| Compound | Symmetry | System | Functional | Energy of substitution [eV] |
|---|---|---|---|---|
| Li2PNO2 | Cmc21 | Sn substituting for P, 1 in 6 | PBEsol | 6.35 |
| Ti3WSi8 | Pm | Al_{Si} (next to 4 Si and 4 Ti), 1 of 32 replaced | PBE | -0.20 |
| IrPtNi2Si4 | Pm | Ag substituting for Ni (site 2 of 2), 1 in 8 | PBEsol | 1.90 |
| Ge3Si3N8 | R3 | C_{N} (next to 3 Si), 1 of 16 replaced | MACE-MPA-0 (machine-learned potential) | 2.25 |